First-principles data

ICl3F12 in Cm by rev-vdW-DF2 -> mean distance from I to its 2 nearest neighbours 1.937 Å, mean distance from Cl to its 2 nearest neighbours 1.683 Å
CdBiS2I in C2/m by DFT (r2SCAN) -> mean distance from I to its 2 nearest neighbours 2.910 Å
CsKAgBiI5Br in Imm2 by DFT-PBEsol -> mean distance from I to its 2 nearest neighbours 2.976 Å